First-principles data

[HSE06 on r2SCAN geometries] amorphous oxide of Ga and Zn in the atomic ratio 2:1, O atom (bonded to 3 Ga; 2.94 Å from the defect) at interstitial H (charge -1; as a hydroxyl; nearest metals Ga at 2.4 Å, Zn at 2.4 Å, Ga at 2.7 Å, Ga at 2.9 Å and Ga at 2.9 Å) (remark: such values missed their lab check; a learned potential made the glass; metals trap two of the electrons, and in HSE06 such forms are almost never as stable as charge +1; includes a lasting rearrangement of the glass): quadrupole coupling C_Q of ¹⁷O = 4.88 MHz